Relaxed structures from a DFT study of interstitial N at the threading edge (a-type) dislocation in GaN (P63mc)

They can include metastable forms and reference structures, such as a clean host or a free molecule. Learned potentials proposed many of the starting structures, and made any amorphous part.

The defect in the perfect supercell (Ga336N337, charge +3, net moment 0.4 μB), relaxed in r2SCAN:
673
Lattice="17.5099 -19.2996 0 20.6935 19.2996 0 0 0 10.3674" pbc="T T T"
Ga 22.376 -14.698 0.01
Ga 17.51 -11.928 0.013
Ga 20.728 -11.9 0.006
Ga 23.896 -11.936 0.005
Ga 19.103 -9.174 0.003
Ga 22.297 -9.174 0.001
Ga 1.635 -1.013 0.007
Ga 36.589 -0.979 0.003
Ga 4.798 -0.94 0.005
Ga 7.972 -0.926 0
Ga 33.417 -0.93 0
Ga 3.226 1.81 0.021
Ga 6.394 1.827 0.007
Ga 9.565 1.835 -0.001
Ga 35.01 1.827 0.01
Ga 7.993 4.597 0.003
Ga 20.694 15.594 0.002
Ga 23.892 15.586 0.001
Ga 17.559 -17.83 0.147
Ga 15.559 -14.488 0.1
Ga 19.425 -14.562 0.16
N 11.134 -11.943 1.946
N 14.314 -11.936 1.944
N 9.546 -9.189 1.945
N 12.727 -9.183 1.947
N 7.957 -6.435 1.947
N 11.139 -6.429 1.947
N 14.325 -6.43 1.947
N 17.511 -6.43 1.949
N 20.695 -6.431 1.95
N 23.879 -6.431 1.949
N 27.062 -6.434 1.948
N 30.245 -6.436 1.948
N 9.551 -3.676 1.948
N 12.735 -3.674 1.947
N 15.919 -3.674 1.947
N 19.103 -3.674 1.947
N 22.287 -3.675 1.947
N 25.471 -3.676 1.947
N 28.654 -3.678 1.947
N 31.837 -3.68 1.948
N 11.145 -0.919 1.949
N 14.328 -0.918 1.947
N 17.511 -0.918 1.947
N 20.695 -0.919 1.946
N 23.878 -0.92 1.946
N 27.062 -0.921 1.946
N 30.245 -0.922 1.948
N 12.737 1.838 1.949
N 15.92 1.838 1.947
N 19.103 1.837 1.946
N 22.286 1.836 1.945
N 25.469 1.836 1.945
N 28.651 1.836 1.946
N 31.834 1.837 1.948
N 14.329 4.594 1.948
N 17.511 4.593 1.946
N 20.693 4.592 1.945
N 23.875 4.592 1.945
N 27.056 4.593 1.945
N 30.236 4.596 1.946
N 33.415 4.6 1.943
N 15.918 7.349 1.947
N 19.101 7.348 1.946
N 22.284 7.348 1.945
N 25.466 7.349 1.945
N 12.736 7.351 1.948
N 28.647 7.352 1.945
N 11.144 10.108 1.949
N 14.326 10.106 1.948
N 17.509 10.104 1.947
N 20.692 10.103 1.947
N 23.875 10.104 1.946
N 27.058 10.105 1.946
N 15.918 12.861 1.948
N 19.101 12.859 1.949
N 22.285 12.858 1.949
N 25.469 12.858 1.948
N 17.516 -17.501 2.025
N 15.907 -14.696 1.958
N 19.139 -14.687 2.038
N 22.3 -14.705 1.961
N 17.513 -11.941 1.957
N 20.7 -11.941 1.958
N 23.881 -11.946 1.957
N 15.916 -9.186 1.95
N 19.104 -9.187 1.955
N 22.289 -9.186 1.953
N 25.471 -9.189 1.951
N 6.368 -3.681 1.95
N 1.599 -0.936 1.958
N 4.78 -0.927 1.958
N 7.962 -0.921 1.952
N 33.429 -0.923 1.952
N 36.611 -0.931 1.954
N 3.193 1.832 1.968
N 6.375 1.837 1.959
N 9.556 1.838 1.952
N 35.019 1.832 1.954
N 7.969 4.596 1.955
N 11.148 4.595 1.95
N 9.554 7.353 1.951
N 17.51 15.615 1.951
N 20.694 15.614 1.954
N 23.88 15.61 1.953
Ga 14.281 -15.643 2.596
Ga 17.517 -15.627 2.589
Ga 20.75 -15.648 2.636
Ga 12.715 -12.855 2.589
Ga 22.3 -12.859 2.602
Ga 15.911 -12.815 2.598
Ga 19.111 -12.814 2.629
Ga 11.133 -10.101 2.586
Ga 14.316 -10.084 2.591
Ga 17.509 -10.084 2.595
Ga 20.702 -10.09 2.598
Ga 23.884 -10.103 2.593
Ga 27.065 -10.107 2.59
Ga 28.654 -7.353 2.587
Ga 9.548 -7.35 2.586
Ga 12.73 -7.339 2.587
Ga 15.917 -7.338 2.588
Ga 19.104 -7.339 2.591
Ga 22.289 -7.343 2.59
Ga 25.472 -7.349 2.589
Ga 4.783 -4.609 2.591
Ga 7.963 -4.599 2.588
Ga 11.143 -4.591 2.587
Ga 14.327 -4.588 2.587
Ga 17.511 -4.587 2.587
Ga 20.695 -4.589 2.587
Ga 23.879 -4.591 2.587
Ga 27.061 -4.596 2.587
Ga 30.242 -4.6 2.587
Ga 3.201 -1.864 2.6
Ga 35.009 -1.858 2.595
Ga 6.38 -1.849 2.593
Ga 9.557 -1.84 2.589
Ga 12.738 -1.836 2.587
Ga 15.92 -1.834 2.587
Ga 19.103 -1.834 2.586
Ga 22.286 -1.836 2.586
Ga 25.469 -1.838 2.586
Ga 28.649 -1.842 2.586
Ga 31.829 -1.847 2.589
Ga 1.641 0.878 2.631
Ga 4.802 0.902 2.602
Ga 7.974 0.913 2.594
Ga 11.15 0.918 2.589
Ga 14.33 0.92 2.587
Ga 17.511 0.92 2.586
Ga 20.694 0.92 2.585
Ga 23.876 0.918 2.585
Ga 27.056 0.916 2.585
Ga 30.234 0.913 2.587
Ga 33.409 0.906 2.593
Ga 36.573 0.884 2.622
Ga 6.394 3.672 2.602
Ga 9.565 3.674 2.592
Ga 12.741 3.676 2.589
Ga 15.92 3.676 2.587
Ga 19.102 3.675 2.586
Ga 22.284 3.675 2.585
Ga 25.463 3.674 2.584
Ga 28.64 3.673 2.585
Ga 31.811 3.672 2.59
Ga 7.97 6.436 2.594
Ga 11.148 6.434 2.59
Ga 14.328 6.432 2.587
Ga 17.51 6.431 2.586
Ga 20.692 6.43 2.585
Ga 23.874 6.43 2.584
Ga 27.054 6.431 2.584
Ga 30.231 6.435 2.586
Ga 12.736 9.189 2.588
Ga 15.918 9.187 2.587
Ga 19.101 9.185 2.586
Ga 22.284 9.184 2.586
Ga 25.466 9.186 2.585
Ga 28.647 9.19 2.585
Ga 14.325 11.942 2.587
Ga 17.508 11.939 2.587
Ga 20.693 11.938 2.588
Ga 23.877 11.938 2.587
Ga 27.061 11.942 2.587
Ga 15.913 14.694 2.589
Ga 19.1 14.69 2.591
Ga 22.288 14.689 2.592
Ga 20.695 17.44 2.599
N 14.295 -15.634 4.53
N 12.728 -12.863 4.539
N 15.91 -12.834 4.532
N 11.139 -10.106 4.538
N 14.321 -10.096 4.541
N 17.509 -10.104 4.548
N 23.878 -10.109 4.546
N 27.061 -10.11 4.542
N 9.551 -7.351 4.538
N 25.469 -7.352 4.541
N 28.652 -7.354 4.54
N 12.733 -7.345 4.538
N 15.918 -7.347 4.54
N 19.102 -7.349 4.543
N 22.286 -7.349 4.542
N 4.78 -4.603 4.542
N 7.961 -4.597 4.54
N 11.144 -4.592 4.539
N 14.327 -4.592 4.539
N 17.511 -4.592 4.54
N 20.694 -4.593 4.54
N 23.878 -4.594 4.539
N 27.061 -4.597 4.539
N 30.244 -4.598 4.539
N 6.372 -1.843 4.545
N 9.554 -1.839 4.541
N 12.737 -1.837 4.54
N 15.919 -1.836 4.539
N 19.103 -1.837 4.538
N 22.286 -1.838 4.538
N 25.469 -1.839 4.538
N 28.652 -1.841 4.538
N 31.835 -1.842 4.541
N 35.017 -1.846 4.547
N 7.964 0.916 4.546
N 11.146 0.918 4.541
N 14.328 0.919 4.539
N 17.511 0.919 4.538
N 20.694 0.918 4.537
N 23.877 0.917 4.537
N 27.059 0.916 4.537
N 30.242 0.915 4.539
N 33.424 0.915 4.545
N 9.556 3.674 4.544
N 12.737 3.675 4.541
N 15.919 3.675 4.539
N 19.102 3.674 4.538
N 22.284 3.674 4.537
N 25.466 3.673 4.536
N 28.646 3.672 4.537
N 31.824 3.673 4.54
N 7.961 6.433 4.546
N 11.143 6.432 4.542
N 14.326 6.431 4.54
N 17.509 6.43 4.538
N 20.692 6.43 4.537
N 23.875 6.43 4.537
N 27.058 6.43 4.537
N 30.239 6.432 4.537
N 12.734 9.188 4.54
N 15.917 9.187 4.539
N 19.101 9.186 4.538
N 22.284 9.185 4.538
N 25.468 9.186 4.537
N 28.651 9.189 4.537
N 14.325 11.943 4.54
N 17.509 11.942 4.54
N 20.693 11.941 4.54
N 23.877 11.942 4.54
N 27.062 11.943 4.539
N 15.916 14.699 4.541
N 19.101 14.698 4.543
N 22.286 14.697 4.544
N 17.503 -15.622 4.561
N 20.716 -15.635 4.571
N 22.285 -12.866 4.554
N 19.103 -12.844 4.565
N 20.695 -10.104 4.55
N 3.191 -1.849 4.55
N 1.613 0.901 4.566
N 4.783 0.913 4.554
N 36.594 0.903 4.559
N 6.376 3.674 4.553
N 20.694 17.456 4.551
Ga 17.511 -17.515 5.132
Ga 15.856 -14.669 5.093
Ga 19.143 -14.681 5.136
Ga 22.315 -14.698 5.199
Ga 11.125 -11.939 5.176
Ga 14.301 -11.922 5.178
Ga 17.506 -11.925 5.194
Ga 20.712 -11.929 5.199
Ga 23.889 -11.941 5.187
Ga 9.543 -9.186 5.177
Ga 12.722 -9.175 5.177
Ga 15.914 -9.175 5.181
Ga 19.104 -9.177 5.185
Ga 22.293 -9.18 5.184
Ga 25.474 -9.187 5.182
Ga 7.958 -6.435 5.178
Ga 11.138 -6.427 5.177
Ga 14.324 -6.425 5.178
Ga 17.51 -6.424 5.18
Ga 20.696 -6.426 5.181
Ga 23.88 -6.429 5.18
Ga 27.062 -6.434 5.179
Ga 30.244 -6.437 5.179
Ga 6.372 -3.685 5.182
Ga 9.553 -3.677 5.179
Ga 12.735 -3.673 5.178
Ga 15.919 -3.672 5.178
Ga 19.103 -3.672 5.178
Ga 22.286 -3.674 5.178
Ga 25.469 -3.676 5.178
Ga 28.651 -3.68 5.178
Ga 31.833 -3.684 5.18
Ga 1.601 -0.954 5.196
Ga 4.787 -0.933 5.188
Ga 7.967 -0.924 5.183
Ga 11.147 -0.92 5.18
Ga 14.329 -0.918 5.178
Ga 17.511 -0.918 5.178
Ga 20.694 -0.919 5.177
Ga 23.877 -0.92 5.177
Ga 27.058 -0.922 5.177
Ga 30.239 -0.925 5.178
Ga 33.42 -0.93 5.183
Ga 36.605 -0.948 5.195
Ga 3.207 1.822 5.208
Ga 6.383 1.833 5.189
Ga 9.56 1.836 5.183
Ga 12.739 1.837 5.18
Ga 15.92 1.837 5.178
Ga 19.102 1.837 5.177
Ga 22.285 1.836 5.177
Ga 25.466 1.835 5.176
Ga 28.645 1.834 5.177
Ga 31.823 1.832 5.179
Ga 35.001 1.828 5.191
Ga 7.975 4.597 5.186
Ga 11.15 4.595 5.181
Ga 14.329 4.593 5.179
Ga 17.51 4.592 5.178
Ga 20.692 4.591 5.177
Ga 23.874 4.592 5.176
Ga 27.052 4.593 5.176
Ga 30.225 4.596 5.176
Ga 33.394 4.603 5.177
Ga 15.918 7.348 5.178
Ga 19.101 7.347 5.178
Ga 22.283 7.347 5.177
Ga 25.464 7.349 5.176
Ga 9.557 7.354 5.182
Ga 12.737 7.351 5.18
Ga 28.643 7.353 5.176
Ga 11.145 10.108 5.18
Ga 14.326 10.105 5.179
Ga 17.509 10.102 5.178
Ga 20.692 10.101 5.178
Ga 23.875 10.102 5.178
Ga 27.057 10.105 5.177
Ga 15.916 12.857 5.179
Ga 19.101 12.854 5.18
Ga 22.285 12.854 5.18
Ga 25.47 12.856 5.179
Ga 17.506 15.607 5.182
Ga 20.694 15.605 5.184
Ga 23.883 15.603 5.183
N 15.847 -14.662 7.048
N 17.512 -17.482 7.115
N 19.11 -14.701 7.121
N 11.131 -11.942 7.129
N 14.308 -11.931 7.131
N 23.879 -11.947 7.14
N 9.545 -9.188 7.129
N 12.724 -9.18 7.128
N 15.917 -9.186 7.134
N 19.1 -9.189 7.138
N 22.287 -9.189 7.137
N 25.47 -9.19 7.135
N 7.957 -6.434 7.13
N 11.138 -6.428 7.13
N 14.325 -6.43 7.131
N 17.511 -6.43 7.133
N 20.694 -6.432 7.133
N 23.879 -6.432 7.133
N 27.062 -6.434 7.132
N 30.245 -6.436 7.131
N 6.368 -3.68 7.134
N 9.55 -3.675 7.132
N 12.735 -3.674 7.131
N 15.919 -3.674 7.131
N 19.103 -3.674 7.131
N 22.287 -3.676 7.131
N 25.47 -3.677 7.13
N 28.653 -3.678 7.131
N 31.837 -3.679 7.132
N 1.594 -0.931 7.146
N 4.779 -0.924 7.141
N 7.961 -0.921 7.136
N 11.145 -0.919 7.132
N 14.328 -0.918 7.131
N 17.511 -0.918 7.13
N 20.695 -0.919 7.13
N 23.878 -0.92 7.129
N 27.061 -0.921 7.13
N 30.245 -0.922 7.131
N 33.429 -0.92 7.136
N 36.614 -0.923 7.149
N 6.371 1.836 7.141
N 9.554 1.838 7.135
N 12.737 1.838 7.132
N 15.92 1.838 7.13
N 19.103 1.837 7.13
N 22.286 1.836 7.129
N 25.468 1.836 7.129
N 28.651 1.836 7.13
N 31.835 1.836 7.133
N 35.023 1.841 7.148
N 7.965 4.596 7.137
N 11.147 4.595 7.133
N 14.328 4.594 7.131
N 17.511 4.593 7.13
N 20.693 4.592 7.129
N 23.875 4.592 7.128
N 27.055 4.594 7.128
N 30.232 4.596 7.128
N 33.407 4.602 7.13
N 15.918 7.35 7.131
N 19.101 7.348 7.13
N 22.283 7.348 7.129
N 25.465 7.349 7.128
N 9.553 7.353 7.135
N 12.736 7.351 7.132
N 28.646 7.352 7.128
N 11.144 10.108 7.132
N 14.326 10.106 7.131
N 17.509 10.105 7.131
N 20.692 10.104 7.13
N 23.875 10.104 7.13
N 27.057 10.106 7.129
N 15.918 12.861 7.132
N 19.101 12.86 7.133
N 22.285 12.859 7.133
N 25.468 12.859 7.131
N 17.51 15.617 7.134
N 20.694 15.616 7.137
N 23.879 15.612 7.135
N 22.289 -14.704 7.15
N 17.506 -11.95 7.151
N 20.692 -11.95 7.153
N 3.188 1.834 7.16
Ga 17.46 -15.604 7.307
Ga 14.289 -15.62 7.749
Ga 20.714 -15.631 7.775
Ga 12.712 -12.854 7.764
Ga 19.102 -12.857 7.778
Ga 22.298 -12.86 7.783
Ga 15.895 -12.834 7.75
Ga 11.132 -10.099 7.767
Ga 14.313 -10.082 7.763
Ga 17.508 -10.091 7.777
Ga 20.697 -10.095 7.775
Ga 23.883 -10.104 7.775
Ga 27.065 -10.108 7.773
Ga 28.653 -7.353 7.771
Ga 9.548 -7.349 7.769
Ga 12.729 -7.338 7.768
Ga 15.917 -7.339 7.771
Ga 19.103 -7.341 7.773
Ga 22.288 -7.345 7.773
Ga 25.471 -7.349 7.772
Ga 4.782 -4.608 7.772
Ga 7.962 -4.599 7.771
Ga 11.143 -4.59 7.77
Ga 14.327 -4.588 7.77
Ga 17.511 -4.588 7.77
Ga 20.695 -4.59 7.771
Ga 23.879 -4.592 7.77
Ga 27.061 -4.596 7.77
Ga 30.243 -4.599 7.77
Ga 3.199 -1.86 7.773
Ga 35.01 -1.853 7.772
Ga 6.378 -1.848 7.775
Ga 9.557 -1.84 7.772
Ga 12.738 -1.836 7.771
Ga 15.92 -1.834 7.77
Ga 19.103 -1.835 7.77
Ga 22.286 -1.836 7.769
Ga 25.468 -1.839 7.769
Ga 28.649 -1.842 7.769
Ga 31.83 -1.845 7.771
Ga 1.61 0.896 7.772
Ga 4.797 0.905 7.785
Ga 7.972 0.914 7.776
Ga 11.149 0.918 7.772
Ga 14.329 0.92 7.771
Ga 17.511 0.92 7.77
Ga 20.694 0.92 7.769
Ga 23.876 0.918 7.768
Ga 27.056 0.916 7.768
Ga 30.235 0.913 7.769
Ga 33.414 0.91 7.775
Ga 36.605 0.907 7.774
Ga 6.388 3.671 7.775
Ga 9.562 3.675 7.774
Ga 12.74 3.676 7.772
Ga 15.92 3.676 7.77
Ga 19.102 3.675 7.769
Ga 22.283 3.675 7.768
Ga 25.463 3.674 7.767
Ga 28.638 3.673 7.767
Ga 31.808 3.673 7.762
Ga 7.968 6.435 7.776
Ga 11.147 6.433 7.773
Ga 14.328 6.432 7.771
Ga 17.51 6.431 7.77
Ga 20.692 6.43 7.769
Ga 23.874 6.43 7.768
Ga 27.053 6.431 7.767
Ga 30.23 6.435 7.767
Ga 12.736 9.189 7.771
Ga 15.918 9.187 7.77
Ga 19.101 9.185 7.77
Ga 22.283 9.185 7.769
Ga 25.466 9.186 7.768
Ga 28.646 9.191 7.768
Ga 14.325 11.943 7.77
Ga 17.508 11.94 7.771
Ga 20.693 11.938 7.771
Ga 23.877 11.939 7.77
Ga 27.061 11.942 7.769
Ga 15.914 14.695 7.771
Ga 19.1 14.691 7.773
Ga 22.288 14.69 7.774
Ga 20.695 17.442 7.779
N 17.093 -15.415 9.372
N 14.257 -15.62 9.719
N 20.766 -15.64 9.738
N 12.718 -12.857 9.723
N 19.108 -12.867 9.743
N 22.291 -12.866 9.739
N 15.877 -12.797 9.719
N 11.137 -10.102 9.721
N 14.313 -10.068 9.717
N 17.51 -10.109 9.731
N 20.696 -10.093 9.728
N 23.878 -10.107 9.729
N 27.061 -10.109 9.726
N 9.551 -7.35 9.722
N 25.469 -7.351 9.725
N 28.652 -7.354 9.723
N 12.73 -7.336 9.721
N 15.92 -7.345 9.724
N 19.101 -7.348 9.726
N 22.287 -7.346 9.725
N 4.787 -4.612 9.724
N 7.964 -4.599 9.723
N 11.144 -4.59 9.722
N 14.328 -4.59 9.722
N 17.511 -4.591 9.723
N 20.694 -4.593 9.723
N 23.878 -4.593 9.723
N 27.061 -4.596 9.723
N 30.244 -4.598 9.723
N 3.216 -1.875 9.726
N 35.007 -1.853 9.725
N 6.38 -1.847 9.728
N 9.557 -1.84 9.725
N 12.738 -1.837 9.723
N 15.92 -1.836 9.722
N 19.103 -1.836 9.722
N 22.286 -1.838 9.722
N 25.469 -1.839 9.721
N 28.651 -1.842 9.722
N 31.834 -1.841 9.724
N 1.651 0.845 9.734
N 4.796 0.906 9.737
N 7.971 0.913 9.729
N 11.149 0.917 9.725
N 14.329 0.919 9.723
N 17.511 0.919 9.722
N 20.694 0.919 9.721
N 23.876 0.917 9.721
N 27.059 0.915 9.721
N 30.242 0.913 9.722
N 33.433 0.918 9.729
N 36.618 0.905 9.739
N 6.405 3.665 9.729
N 9.565 3.673 9.726
N 12.74 3.675 9.724
N 15.92 3.675 9.722
N 19.102 3.674 9.721
N 22.283 3.673 9.72
N 25.463 3.672 9.72
N 28.638 3.67 9.719
N 31.799 3.666 9.716
N 7.964 6.433 9.73
N 11.145 6.432 9.725
N 14.327 6.431 9.723
N 17.509 6.43 9.722
N 20.692 6.43 9.721
N 23.875 6.429 9.72
N 27.056 6.43 9.72
N 30.235 6.432 9.72
N 12.734 9.188 9.724
N 15.917 9.187 9.723
N 19.1 9.185 9.722
N 22.284 9.185 9.722
N 25.468 9.186 9.721
N 28.65 9.188 9.72
N 14.324 11.943 9.723
N 17.508 11.941 9.723
N 20.692 11.94 9.724
N 23.878 11.94 9.723
N 27.064 11.94 9.722
N 15.914 14.696 9.724
N 19.099 14.696 9.726
N 22.288 14.694 9.727
N 20.697 17.448 9.736
N 17.944 -15.881 10.062
Ga 11.113 -11.931 10.362
Ga 14.26 -11.864 10.364
Ga 9.54 -9.184 10.361
Ga 12.712 -9.16 10.363
Ga 15.917 -9.17 10.366
Ga 25.475 -9.185 10.366
Ga 7.958 -6.436 10.362
Ga 11.136 -6.423 10.362
Ga 14.325 -6.423 10.362
Ga 17.511 -6.422 10.364
Ga 20.696 -6.425 10.364
Ga 23.881 -6.427 10.364
Ga 27.062 -6.433 10.363
Ga 30.244 -6.437 10.362
Ga 6.375 -3.688 10.365
Ga 9.554 -3.676 10.363
Ga 12.736 -3.673 10.362
Ga 15.92 -3.671 10.362
Ga 19.103 -3.671 10.362
Ga 22.286 -3.674 10.362
Ga 25.469 -3.676 10.362
Ga 28.651 -3.68 10.362
Ga 31.832 -3.684 10.363
Ga 11.149 -0.92 10.364
Ga 14.33 -0.918 10.362
Ga 17.512 -0.918 10.361
Ga 20.694 -0.919 10.361
Ga 23.876 -0.92 10.361
Ga 27.058 -0.922 10.361
Ga 30.237 -0.926 10.362
Ga 12.741 1.837 10.363
Ga 15.921 1.837 10.362
Ga 19.102 1.837 10.361
Ga 22.285 1.836 10.36
Ga 25.465 1.835 10.36
Ga 28.644 1.833 10.36
Ga 31.822 1.828 10.364
Ga 11.156 4.595 10.365
Ga 14.331 4.594 10.363
Ga 17.511 4.592 10.362
Ga 20.692 4.591 10.361
Ga 23.872 4.592 10.36
Ga 27.047 4.593 10.36
Ga 30.209 4.597 10.362
Ga 33.328 4.612 10.364
Ga 15.919 7.348 10.362
Ga 19.101 7.347 10.361
Ga 22.283 7.346 10.361
Ga 25.463 7.348 10.36
Ga 9.56 7.355 10.366
Ga 12.738 7.351 10.363
Ga 28.639 7.353 10.36
Ga 11.145 10.109 10.363
Ga 14.326 10.104 10.363
Ga 17.509 10.101 10.362
Ga 20.692 10.1 10.362
Ga 23.875 10.101 10.361
Ga 27.057 10.104 10.361
Ga 22.286 12.85 10.364
Ga 15.915 12.855 10.363
Ga 19.1 12.852 10.364
Ga 25.473 12.85 10.363
Ga 17.502 15.6 10.366
